Computed values

Compound & Symmetry & Case & Method & Remark & Result \\
\hline
initially clean Mo(211) after adsorption of 1.0 N atoms per nm² & - & 0.97 nm² supercell & r2SCAN+rVV10 & from a provisional projection; r2SCAN+rVV10's magnetism here may be an artefact & mean N-Mo ICOHP (added N bonded to 3 Mo) -5.32 eV; mean N-Mo bond order ICOBI (added N bonded to 3 Mo) 0.81 \\
unmodified silver (111) & - & ordered monolayer of the alcohol C10H5F17O (R-OH → RO* + ½ H2, R = 1H,1H,2H,2H-perfluorodecyl), packing density 2.32 molecules/nm², 1 per supercell & r2SCAN+rVV10 on rev-vdW-DF2 geometries & this kind of calculation missed its lab check; such changes were mostly too negative & change in work function on coating -0.03 eV \\
zinc-blende ZnSe & No. 216 & lead dopant on a zinc site, M_tot = 1 μ_B at q = +1, M_tot = 0 μ_B at q = 0 & HSE06 & from an extrapolated curve; such barriers missed their lab check, and real ones can be far lower & classical capture barrier from the configuration-coordinate curves (electron capture at charge +1) 0.93 eV \\
α-cristobalite SiO2(101) with 4.9 single silanols per nm² & - & band of the torsion of OH bonded to B (mixed with the torsion of OH bonded to Si; the higher in wavenumber of 2 such; one mode per cell) at the reacting site before the step B-O-H* + Hf(NMe2)4 → B-O-Hf(NMe2)3* + HNMe2 (earlier: BCl3 binds at O-H and loses Cl as HCl, then H2O replaces the grafted group's Cl with OH, releasing HCl (twice)), 1.6 nm² cell & PBEsol & not checked against measurements & infrared intensity (per cell, field normal to the surface) 0.0 km/mol \\
fully H-covered Si(111) surface (one terminal H per first-layer Si) & - & band of the C-C stretch of CH3 bonded to C (mixed with the rock of CH3 bonded to C; the higher in wavenumber of 2 such; 3 modes per cell) at the reacting site after the step Si-H* + Hf(NEtMe)4 → Si-Hf(NEtMe)3* + HNEtMe, 1.2 nm² surface cell & r2SCAN+rVV10 & not checked against measurements; the product may have lower forms & infrared intensity (per cell, field normal to the surface) 0.4 km/mol \\
unmodified niobium (110) & - & ordered monolayer of the amine C8H19N (R-NH2 → RNH2*, R = octyl), packing density 4.34 molecules/nm², 1 per supercell & optB88-vdW on rev-vdW-DF2 geometries & not checked against measurements; noisy by about 0.05 eV & work function of the uncoated surface 4.71 eV \\
MoC & No. 187 & gold diffusing by the vacancy mechanism, occupying the Mo lattice site, associated with a missing Mo atom & optB86b-vdW on r2SCAN geometries & not checked against measurements; activation energies built on it missed their lab check & migration barrier (within the (001) plane) 3.62 eV; upper bound on the migration barrier (in all three dimensions) 4.03 eV; top of the highest hop in which the guest moves (above the lowest guest-vacancy pair) 2.99 eV \\
amorphous In-Zn oxide (In:Zn = 1:3) & - & O atom (bonded to 1 In and 3 Zn; 3.04 Å from the defect) at an O vacancy (charge +2; the missing O was bonded to 2 In and 2 Zn; nearest metals Zn at 2.3 Å, Zn at 2.4 Å, In at 2.5 Å, In at 2.6 Å and Zn at 2.9 Å) & HSE06 on r2SCAN geometries & such values missed their lab check; a learned potential made the glass; the sign means little, as η is near 1 & quadrupole coupling C_Q of ¹⁷O -2.39 MHz \\